First-principles data

At the HSE12+SOC level, a Sc3GaN4(010) slab (space group C2/m) (thickness t = 6.2 Å) shows an ionization energy of 4.62 eV.

At the vdW-DF3-opt1 level, a Sr4SSe3(010) slab (space group P2/c) (thickness t = 8.7 Å) shows an ionization energy of 4.42 eV.

At the PBEsol+D3(BJ) level, a nanosheet of Sn3GeSSe7 (space group Cm) (1 ML) (remark: doubtful) shows an ionization energy of 5.79 eV.

At the r2SCAN meta-GGA level, the (110) surface of Mg2GeSiN4 (space group Pmn21) (8.4 Å film) shows an ionization energy of 4.63 eV.

According to TM, a HgP2(001) slab (space group P43212) (thickness t = 19.6 Å) has an ionization energy of 4.79 eV.

At the r2SCAN meta-GGA level, a slab model of the (311) surface of Li2O (about 14 Å thick, with copper in place of the outermost lithium) shows an ionization energy of 3.37 eV.

At the DFT (PBEsol) level, a ThCl4(110) slab (space group I41/a) (thickness t = 9.1 Å) shows an ionization energy of 8.26 eV.

According to r2SCAN meta-GGA, a Pb3Sn2SeTe4(100) slab (space group I4/mmm) (thickness t = 8.9 Å) has an ionization energy of 4.61 eV.

At the HISS level, a sheet of HfTiSe3Te (space group Pm) (1 layer) (remark: doubtful) shows an ionization energy of 5.33 eV.

At the HSE06 hybrid DFT level, the (001) surface of SnGe2 (space group I41/amd) (13.5 Å film, hydrogen-capped) shows an ionization energy of 4.76 eV.

According to LAK, an In2Al3P4Sb(11-20) slab (space group R3m) (thickness t = 8.2 Å) has an ionization energy of 5.37 eV.

At the HISS level, an Ag2CdSiSSe3(010) slab (space group Cm) (thickness t = 12.2 Å) shows an ionization energy of 6.59 eV.

According to r2SCAN meta-GGA, a K3Na2I5(010) slab (space group Immm) (thickness t = 6.8 Å) has an ionization energy of 6.08 eV.

At the HSE03 level, an InGa2As2Sb(100) slab (space group Imm2) (thickness t = 8.4 Å) shows an ionization energy of 5.00 eV.

According to r2SCAN meta-GGA, a MgBe2P2(11-20) slab (space group P-3m1) (thickness t = 12.7 Å) has an ionization energy of 4.83 eV.

According to DFT-LDA, a CaGa2SiN4(100) slab (space group I-42m) (thickness t = 12.3 Å) has an ionization energy of 5.60 eV.

At the r2SCAN+D3(BJ) level, a nanosheet of YTeBr (space group Pmmn) (1 ML) shows an ionization energy of 5.76 eV.

At the SCAN+rVV10 level, the (11-20) surface of Ga2Al2NP3 (space group P3m1) (9.2 Å film) shows an ionization energy of 5.61 eV.

According to HSE06 hybrid DFT, a MgCuInTe3(010) slab (space group Cm) (thickness t = 8.9 Å) has an ionization energy of 5.58 eV.

At the r2SCAN meta-GGA level, an YScCSe(11-20) slab (space group P63mc) (thickness t = 5.4 Å) shows an ionization energy of 3.85 eV.

At the r2SCAN+rVV10 level, the (100) surface of Bi2Se2Te (space group Immm) (10.6 Å film) shows an ionization energy of 5.20 eV.

At the HSE06@PBE level, a tetragonal TlS(101) slab (space group I4/mcm) (thickness t = 7.7 Å) shows an ionization energy of 5.52 eV.

According to HSE06 hybrid DFT, an InAl3AsSb3(010) slab (space group Cm) (thickness t = 8.7 Å) has an ionization energy of 5.33 eV.

According to DFT (PBEsol), a Li3CuCl4(11-20) slab (space group R3m) (thickness t = 7.6 Å) has an ionization energy of 5.19 eV.